Calculated properties

Formula	Symmetry	Case	Functional	Remark	Result	experiment
Zr4PtGa	I422	Y substituting for Zr, 1 in 16	DFT-r2SCAN	-	lattice constant a 6.722 Å; lattice constant c 5.463 Å; mean distance from the doped site to its 15 nearest neighbours 3.318 Å; change in volume per atom 1.445 %	-
SrCoNi2	R-3m	(11-20) surface, 6.0 Å film	mBEEF	-	net moment 0.76 μB/atom	-
A15 AuTa3	Pm-3n, no. 223	-	HSE12	-	computed band gap 0.00 eV	band gap = 0 eV (A15, a metal, no gap)
Pd3NiGa4	R3	-	PET-OMat-S (machine-learned potential)	-	elastic constant C44 51.35 GPa; Poisson's ratio (Hill average) 0.324	-
PtMo4Ta5	P4/mmm, no. 123	(110)-oriented surface, film 9.1 angstroms in thickness	DFT-HSE06	-	work function 4.71 eV	-
Sn4MnTe5	I4, no. 79	-	DFT-PBEsol	not the ground state	largest spin moment on one atom 4.322 μB	-
Ti8C5	R-3m, no. 166	iridium substituting for titanium (3-fold site), 1 out of 16	r2SCAN+SOC	-	substitution energy 0.89 eV	-
Pd5ZrSc4	P4/mmm, no. 123	(110)-oriented surface, film 9.1 angstroms in thickness	DFT-r2SCAN	-	work function 3.61 eV	-
Sr2FeNiO6	Fm-3m	-	WC	-	density of states within about 0.4 eV of the Fermi level 0.552 states/eV per atom; largest spin moment on one atom 2.675 μB	-
WV4Zr	F-43m, no. 216	-	optB86b-vdW	-	density of states within about 0.4 eV of the Fermi level 1.307 states/eV per atom	-
Cd2HgSSe2	I-4m2	(100) surface, 8.5 Å film	DFT-PBEsol	-	electron affinity 4.58 eV	-
rock-salt ScN	Fm-3m	Rh substituting for Sc, 1 in 27	DFT-HSE06	-	substitution energy 4.63 eV	-
Sc4CoNi3	P4/mmm	Fe substituting for Ni (site 2 of 2), 1 in 12	DFT-PBEsol	-	density of states within about 0.4 eV of the Fermi level 0.656 states/eV per atom; spin polarisation near the Fermi level 2.26 %; largest spin moment on one atom 0.436 μB	-
Rh6HfSi4	P-6m2, no. 187	cobalt substituting for rhodium (5-fold site), 1 out of 18	DFT (LDA)	-	density of states within about 0.4 eV of the Fermi level 0.428 states/eV per atom	-
Sc2Sr2BaO6	I4/mmm, no. 139	(101)-oriented surface, film 4.0 angstroms in thickness	SCAN+rVV10	doubtful: it includes the strain energy of another functional's geometry	surface energy 0.90 J/m2	-
In6P2As3Sb	P3m1	-	HSEsol	-	density of states within about 0.4 eV of the Fermi level 0.396 states/eV per atom	-
Pd2AuCu9	P4/mmm	Cd substituting for Cu (site 2 of 4), 1 in 36	DFT-PBEsol	-	density of states within about 0.4 eV of the Fermi level 0.288 states/eV per atom	-
BaPdSb2	Cmcm	-	DFT-r2SCAN	-	energy of formation -0.91 eV/atom	-
Sn2Au2CuAg	Cmme, no. 67	(110)-oriented surface, film 8.0 angstroms in thickness	r2SCAN+SOC	doubtful: it includes the strain energy of another functional's geometry	surface energy 0.65 J/m2	-
D019 SnTi3	-	-	MS-B86bl	-	density of states within about 0.4 eV of the Fermi level 1.142 states/eV per atom	-
CaRbF3	P4/mbm, no. 127	-	r2SCAN+D3(BJ)-ATM	doubtful	hole mass (harmonic mean over directions) 4.198 m_e	-
ordered SrYAuSe1.5S1.5	Pm, no. 6	-	DFT-PBEsol	-	computed band gap 0.51 eV	-
MoNbTaP3	P3m1, no. 156	tungsten substituting for tantalum, 1 out of 4	SCAN	doubtful: it includes the strain energy of another functional's geometry	substitution energy 1.07 eV	-
IrMoTiZr	F-43m, no. 216	-	DFT-HSE06	-	density of states within about 0.4 eV of the Fermi level 0.593 states/eV per atom	-